First-principles data

AFQMC predicts that tetragonal SnPbTe₂ [P4/nmm] (2 + 2 superlattice) has a cohesive energy of 3.220 eV/atom.